## LuY₂N₃ (Imm2, no. 44)
HSE06 results
lowest zone-center optical phonon frequency (negative if imaginary): 119.6 1/cm

## AgHg2BSe4 (I-4), +1.6% biaxial strain in the (001) plane
PBEsol results
lowest zone-center optical phonon frequency (negative if imaginary): 16.52 1/cm

## Ge₃P₂As (C2/m, no. 12)
PBEsol results
lowest zone-center optical phonon frequency (negative if imaginary): 60.17 1/cm

## TaMoN (P4/nmm, no. 129)
HSE06 results
lowest zone-center optical phonon frequency (negative if imaginary): 116.0 1/cm

## Nb₃VCN₂ (Immm, no. 71)
PBEsol results
lowest zone-center optical phonon frequency (negative if imaginary): 164.1 1/cm
electron-phonon coupling strength λ: 0.714
electron mean free path at 300 K: 3.058 nm

## MgZn₃S₄ (R3m, no. 160), on the lattice of MgZn3Se4
HSE06 results
lowest zone-center optical phonon frequency (negative if imaginary): 55.57 1/cm

## TiRu₃ (P6₃/mmc, no. 194)
MACE-MPA-0 (machine-learned potential) results
lowest zone-center optical phonon frequency (negative if imaginary): 50.42 1/cm

## CdHgZn4S6 (P3m1)
r2SCAN results
lowest zone-center optical phonon frequency (negative if imaginary): 22.58 1/cm

## YAsTe (P4/nmm, no. 129)
MACE-MPA-0 (machine-learned potential) results
lowest zone-center optical phonon frequency (negative if imaginary): -151.3 1/cm

## chalcopyrite copper gallium sulfide (I-42d, no. 122), -0.75% biaxial strain in the (001) plane
PET-MAD-S 1.6 (machine-learned potential) results
lowest zone-center optical phonon frequency (negative if imaginary): 73.41 1/cm

## W₃Mo₅ (P4/mmm, no. 123), on the lattice of W3Cr5
r2SCAN results
lowest zone-center optical phonon frequency (negative if imaginary): 92.15 1/cm

## SrAl2O4 (C2), +1.5% biaxial strain in the (010) plane
PBEsol results
lowest zone-center optical phonon frequency (negative if imaginary): 71.35 1/cm
average ε∞: 2.949
zero-frequency electronic refractive index (directional average): 1.717
experimental value: unstrained SrAl2O4 (P21): refractive index = 1.649 (at 589 nm, least principal value)

## Y2ScPt6Pd3 (C2/m), -1.5% biaxial strain in the (010) plane
r2SCAN results
lowest zone-center optical phonon frequency (negative if imaginary): 78.82 1/cm

## Na4CuI5 (Immm)
HSE06 results
lowest zone-center optical phonon frequency (negative if imaginary): -79.66 1/cm

## ramsdellite-type titanium dioxide
PBEsol results
lowest zone-center optical phonon frequency (negative if imaginary): 50.48 1/cm
average ε∞: 6.320
zero-frequency electronic refractive index (directional average): 2.514
experimental value: TiO2 (anatase, I41/amd): refractive index = 2.5 (rounded value); TiO2 (rutile, P42/mnm): electronic permittivity = 7.3 (square of refractive index)

## Ba₂AuAs (R3m, no. 160)
PET-OMat-S (machine-learned potential) results
lowest zone-center optical phonon frequency (negative if imaginary): 42.67 1/cm

## MnAg2AuS4 (I-42m), -0.5% biaxial strain in the (001) plane
r2SCAN results
lowest zone-center optical phonon frequency (negative if imaginary): -45.02 1/cm

## TaW₃ (P2/m, no. 10)
PBEsol results
lowest zone-center optical phonon frequency (negative if imaginary): 147.5 1/cm
electron-phonon coupling strength λ: 0.172
electron mean free path at 300 K: 27.11 nm

## ScNaTe2 (P-421m)
PBEsol results
lowest zone-center optical phonon frequency (negative if imaginary): -59.70 1/cm

## TaAu₃Zn₂ (P4/mmm, no. 123)
PBEsol results
lowest zone-center optical phonon frequency (negative if imaginary): 46.71 1/cm
phonon-limited in-plane resistivity ρab at 300 K: 9.181 micro-ohm cm
e-ph resistivity at 300 K (I ∥ c): 18.72 micro-ohm cm
electron-phonon coupling strength λ: 0.398
electron mean free path at 300 K: 9.594 nm

## Ga2TaBiO8 (Cmmm), on the lattice of Ga2TaSbO8
r2SCAN results
lowest zone-center optical phonon frequency (negative if imaginary): 37.15 1/cm

## Hf₂TaCu (P4/mmm, no. 123)
PBEsol results
lowest zone-center optical phonon frequency (negative if imaginary): 85.80 1/cm

## AgAlS₂ (silver aluminum sulfide) (P-4m2, no. 115), at 0.5 GPa
r2SCAN results
lowest zone-center optical phonon frequency (negative if imaginary): 63.81 1/cm
average ε∞: 5.275
zero-frequency electronic refractive index (directional average): 2.297
refractive index difference ne − no: 0.136
experimental value: AgAlS2 (chalcopyrite, I-42d) at ambient pressure: refractive index = 2.3

## ScAgSe₂ (P-3m1, no. 164), at 3 GPa
PBEsol results
lowest zone-center optical phonon frequency (negative if imaginary): 74.55 1/cm
average κL at 300 K: 1.713 W m⁻¹ K⁻¹
κph(300 K) perpendicular to the c axis: 1.788 W m⁻¹ K⁻¹
c-axis component of the lattice thermal conductivity tensor at 300 K: 1.562 W m⁻¹ K⁻¹
isotropic average of the lattice thermal conductivity tensor at 300 K in the absence of isotopic disorder: 1.717 W m⁻¹ K⁻¹